DFT results

Compound  Symmetry  System  Theory  Remark  Result  lab value
wurtzite zinc sulphide  -  -  r2SCAN+D3(BJ)-ATM  -  lowest optical phonon at the zone centre (negative if imaginary) 71.04 cm⁻¹; mean electronic relative permittivity 5.384; long-wavelength refractive index (mean over directions) 2.320; birefringence (extraordinary less ordinary index) 0.024  ZnS (cubic, F-43m): refractive index = 2.4 (at 632 nm, 298 K); ZnS (phase not stated): electronic permittivity = 5.13 (single crystal, square of refractive index extrapolated to long wavelength, prism refraction); ZnS (wurtzite, P63mc): size of the birefringence = 0.004 (single crystal, at 1400 nm)
indium(III) oxide (In2O3)  R-3, #148  +1.8% shear, axes [0001] and [11-20]  HSE06@PBE  -  theoretical band gap 2.62 eV  unstrained In2O3 (bixbyite, Ia-3): band gap = 2.93 eV
WSSe  -  2D form  DFT (PBE)  doubtful  ionization potential 5.80 eV  -
AgBiPCl  -  2D form, biaxial in-plane strain ε = -1%  DFT-LDA  doubtful  work function 3.95 eV  -